[DFT (r2SCAN)] LaCu4Sb3 (space group P4/mmm, tetragonal): interband part of Im ε(ω) at a photon energy of 3 eV = 14, interband part of Im ε(ω) at a photon energy of 5 eV = 9.3
[DFT (r2SCAN)] Y2IrCu (space group P4/mmm): interband part of Im ε(ω) at a photon energy of 0.5 eV = 44, interband part of Im ε(ω) at a photon energy of 0.75 eV = 32, interband part of Im ε(ω) at a photon energy of 1 eV = 30, interband part of Im ε(ω) at a photon energy of 1.25 eV = 17, interband part of Im ε(ω) at a photon energy of 1.5 eV = 11, interband part of Im ε(ω) at a photon energy of 2 eV = 12
[DFT (r2SCAN)] Ti4C2ON (space group R-3m, rhombohedral): interband part of Im ε(ω) at a photon energy of 0.5 eV = 23, interband part of Im ε(ω) at a photon energy of 0.75 eV = 8.9, interband part of Im ε(ω) at a photon energy of 1 eV = 9.6, interband part of Im ε(ω) at a photon energy of 1.25 eV = 20, interband part of Im ε(ω) at a photon energy of 1.5 eV = 7.8, interband part of Im ε(ω) at a photon energy of 2 eV = 4.4
[DFT (r2SCAN)] BaAg3Ga2 (space group Cmcm, orthorhombic): interband part of Im ε(ω) at a photon energy of 3 eV = 10, interband part of Im ε(ω) at a photon energy of 5 eV = 4.7
[r2SCAN+rVV10] La5RhSe4 (space group I4/mmm): interband part of Im ε(ω) at a photon energy of 3 eV = 6.0, interband part of Im ε(ω) at a photon energy of 5 eV = 8.4
[DFT (r2SCAN)] In4GaSn (space group P4/mmm): interband part of Im ε(ω) at a photon energy of 0.5 eV = 132, interband part of Im ε(ω) at a photon energy of 0.75 eV = 87, interband part of Im ε(ω) at a photon energy of 1 eV = 38, interband part of Im ε(ω) at a photon energy of 1.25 eV = 24, interband part of Im ε(ω) at a photon energy of 1.5 eV = 18, interband part of Im ε(ω) at a photon energy of 2 eV = 16
[DFT (r2SCAN)] Ta3Mo13 (space group Amm2, orthorhombic): interband part of Im ε(ω) at a photon energy of 3 eV = 23, interband part of Im ε(ω) at a photon energy of 5 eV = 19
[DFT (r2SCAN)] HfZr12In3 (space group P4/mmm, tetragonal): interband part of Im ε(ω) at a photon energy of 3 eV = 14, interband part of Im ε(ω) at a photon energy of 5 eV = 6.9
[DFT (r2SCAN)] PaPt5 (space group F-43m, cubic): interband part of Im ε(ω) at a photon energy of 0.5 eV = 54, interband part of Im ε(ω) at a photon energy of 0.75 eV = 36, interband part of Im ε(ω) at a photon energy of 1 eV = 53, interband part of Im ε(ω) at a photon energy of 1.25 eV = 54, interband part of Im ε(ω) at a photon energy of 1.5 eV = 47, interband part of Im ε(ω) at a photon energy of 2 eV = 37
[DFT (r2SCAN)] Hf4Ni2AsP (space group Pm, monoclinic): interband part of Im ε(ω) at a photon energy of 3 eV = 13, interband part of Im ε(ω) at a photon energy of 5 eV = 11
[DFT (r2SCAN)] Ti2GeSi (space group Amm2): interband part of Im ε(ω) at a photon energy of 0.5 eV = 67, interband part of Im ε(ω) at a photon energy of 0.75 eV = 50, interband part of Im ε(ω) at a photon energy of 1 eV = 35, interband part of Im ε(ω) at a photon energy of 1.25 eV = 26, interband part of Im ε(ω) at a photon energy of 1.5 eV = 23, interband part of Im ε(ω) at a photon energy of 2 eV = 18
[DFT (r2SCAN)] Sc6RhAg5 (space group Cmmm, orthorhombic): interband part of Im ε(ω) at a photon energy of 0.5 eV = 60, interband part of Im ε(ω) at a photon energy of 0.75 eV = 21, interband part of Im ε(ω) at a photon energy of 1 eV = 12, interband part of Im ε(ω) at a photon energy of 1.25 eV = 8.6, interband part of Im ε(ω) at a photon energy of 1.5 eV = 8.6, interband part of Im ε(ω) at a photon energy of 2 eV = 6.5
[DFT (r2SCAN)] Y3IrGe3 (space group C2/m, monoclinic): interband part of Im ε(ω) at a photon energy of 3 eV = 14, interband part of Im ε(ω) at a photon energy of 5 eV = 9.0
[DFT (r2SCAN)] YSc2Ag (space group P4mm, tetragonal): interband part of Im ε(ω) at a photon energy of 3 eV = 8.0, interband part of Im ε(ω) at a photon energy of 5 eV = 4.2
[DFT (r2SCAN)] MoPt2Ge2Si (space group Pmc21, orthorhombic): interband part of Im ε(ω) at a photon energy of 0.5 eV = 20, interband part of Im ε(ω) at a photon energy of 0.75 eV = 11, interband part of Im ε(ω) at a photon energy of 1 eV = 10, interband part of Im ε(ω) at a photon energy of 1.25 eV = 13, interband part of Im ε(ω) at a photon energy of 1.5 eV = 19, interband part of Im ε(ω) at a photon energy of 2 eV = 19
[DFT (r2SCAN)] LaGa2Ge2 (space group I4/mmm, tetragonal): interband part of Im ε(ω) at a photon energy of 0.5 eV = 49, interband part of Im ε(ω) at a photon energy of 0.75 eV = 21, interband part of Im ε(ω) at a photon energy of 1 eV = 26, interband part of Im ε(ω) at a photon energy of 1.25 eV = 34, interband part of Im ε(ω) at a photon energy of 1.5 eV = 41, interband part of Im ε(ω) at a photon energy of 2 eV = 28
[DFT (r2SCAN)] CoPd2Al8 (space group C2/m): interband part of Im ε(ω) at a photon energy of 3 eV = 21, interband part of Im ε(ω) at a photon energy of 5 eV = 7.8
[DFT (r2SCAN)] ordered Pt3Ga0.5Al0.5 (space group P4/mmm, tetragonal): interband part of Im ε(ω) at a photon energy of 0.5 eV = 18, interband part of Im ε(ω) at a photon energy of 0.75 eV = 19, interband part of Im ε(ω) at a photon energy of 1 eV = 24, interband part of Im ε(ω) at a photon energy of 1.25 eV = 27, interband part of Im ε(ω) at a photon energy of 1.5 eV = 26, interband part of Im ε(ω) at a photon energy of 2 eV = 37
[r2SCAN+rVV10] Cs3Ag2Br7 (space group I4/mmm, tetragonal): interband part of Im ε(ω) at a photon energy of 0.5 eV = 7.0, interband part of Im ε(ω) at a photon energy of 0.75 eV = 8.1, interband part of Im ε(ω) at a photon energy of 1 eV = 5.4, interband part of Im ε(ω) at a photon energy of 1.25 eV = 5.1, interband part of Im ε(ω) at a photon energy of 1.5 eV = 2.1, interband part of Im ε(ω) at a photon energy of 2 eV = 1.2
[DFT (r2SCAN)] Ir3Zn2Ga2 (space group R-3m, rhombohedral): interband part of Im ε(ω) at a photon energy of 3 eV = 7.1, interband part of Im ε(ω) at a photon energy of 5 eV = 7.4
[DFT (r2SCAN)] SrY2InO (space group P4/mmm, tetragonal): interband part of Im ε(ω) at a photon energy of 3 eV = 8.9, interband part of Im ε(ω) at a photon energy of 5 eV = 4.9
[DFT (r2SCAN)] Pd3CuAl2 (space group P4/mmm, tetragonal): interband part of Im ε(ω) at a photon energy of 0.5 eV = 34, interband part of Im ε(ω) at a photon energy of 0.75 eV = 31, interband part of Im ε(ω) at a photon energy of 1 eV = 15, interband part of Im ε(ω) at a photon energy of 1.25 eV = 15, interband part of Im ε(ω) at a photon energy of 1.5 eV = 15, interband part of Im ε(ω) at a photon energy of 2 eV = 9.3
[DFT (r2SCAN)] Sc2Co3Si (space group R-3m): interband part of Im ε(ω) at a photon energy of 3 eV = 12, interband part of Im ε(ω) at a photon energy of 5 eV = 8.1
[DFT (r2SCAN)] SrCaPd2Zn2 (space group P-3m1, trigonal): interband part of Im ε(ω) at a photon energy of 3 eV = 6.8, interband part of Im ε(ω) at a photon energy of 5 eV = 3.0
[DFT (r2SCAN)] LaIr4B4 (space group P42/n): interband part of Im ε(ω) at a photon energy of 0.5 eV = 43, interband part of Im ε(ω) at a photon energy of 0.75 eV = 27, interband part of Im ε(ω) at a photon energy of 1 eV = 20, interband part of Im ε(ω) at a photon energy of 1.25 eV = 20, interband part of Im ε(ω) at a photon energy of 1.5 eV = 15, interband part of Im ε(ω) at a photon energy of 2 eV = 19
[DFT (r2SCAN)] Mg4AuSn2 (space group Cmmm, orthorhombic): interband part of Im ε(ω) at a photon energy of 0.5 eV = 125, interband part of Im ε(ω) at a photon energy of 0.75 eV = 74, interband part of Im ε(ω) at a photon energy of 1 eV = 36, interband part of Im ε(ω) at a photon energy of 1.25 eV = 21, interband part of Im ε(ω) at a photon energy of 1.5 eV = 18, interband part of Im ε(ω) at a photon energy of 2 eV = 20
[DFT (r2SCAN)] La8PdSn2 (space group C2/m): interband part of Im ε(ω) at a photon energy of 3 eV = 12, interband part of Im ε(ω) at a photon energy of 5 eV = 5.4
[DFT (r2SCAN)] Y2B3C2 (space group Cmmm, orthorhombic): interband part of Im ε(ω) at a photon energy of 3 eV = 7.1, interband part of Im ε(ω) at a photon energy of 5 eV = 5.8
[DFT (r2SCAN)] La2Cu2Si (space group Cmmm): interband part of Im ε(ω) at a photon energy of 0.5 eV = 57, interband part of Im ε(ω) at a photon energy of 0.75 eV = 43, interband part of Im ε(ω) at a photon energy of 1 eV = 36, interband part of Im ε(ω) at a photon energy of 1.25 eV = 33, interband part of Im ε(ω) at a photon energy of 1.5 eV = 23, interband part of Im ε(ω) at a photon energy of 2 eV = 17
[DFT (r2SCAN)] ZrTi2Ni9 (space group R-3m, rhombohedral): interband part of Im ε(ω) at a photon energy of 0.5 eV = 14, interband part of Im ε(ω) at a photon energy of 0.75 eV = 28, interband part of Im ε(ω) at a photon energy of 1 eV = 39, interband part of Im ε(ω) at a photon energy of 1.25 eV = 51, interband part of Im ε(ω) at a photon energy of 1.5 eV = 46, interband part of Im ε(ω) at a photon energy of 2 eV = 43
[r2SCAN+U] SrFeF6 (space group R-3m): interband part of Im ε(ω) at a photon energy of 0.5 eV = 3.3, interband part of Im ε(ω) at a photon energy of 0.75 eV = 0.01, interband part of Im ε(ω) at a photon energy of 1 eV = 0.00, interband part of Im ε(ω) at a photon energy of 1.25 eV = 0.00, interband part of Im ε(ω) at a photon energy of 1.5 eV = 0.11, interband part of Im ε(ω) at a photon energy of 2 eV = 1.1
[DFT (r2SCAN)] ZrTi3In2N2 (space group P3m1): interband part of Im ε(ω) at a photon energy of 3 eV = 12, interband part of Im ε(ω) at a photon energy of 5 eV = 11